CuAgAl2O4 (P-6m2, #187), superlattice with a 1 + 1 repeat
functional: WC
remark: doubtful: it includes the strain energy of another functional's geometry
E_form: -2.10 eV atom⁻¹

Hf3S3Se2Te (R3, #146)
functional: SCAN+rVV10
calculated Eg^dir: 1.500 eV

GaAsSSe3 (P1, #1), in the InAsSSe3 lattice
functional: AM05
calculated band gap Eg: 1.16 eV

Cs2K2OI2 (I4/mmm)
functional: WC
CBM effective mass: 0.34 m₀